Calculated properties

RPBE on r²SCAN geometries predicts that dissolved Si in TaN (P-62m) (rich limits set by the pure elements or spontaneous vacancies, ignoring other compounds) (remark: the same calculation in r2SCAN missed its lab check; may not be converged with the cell's size; this route is in doubt) has an equilibrium activation energy Q for diffusion via Ta vacancies in the Ta-rich limit, measured from its lowest-energy site of 6.16 eV and a N-rich equilibrium activation enthalpy of diffusion via V_Ta, with its most stable site as the zero of energy of 4.19 eV.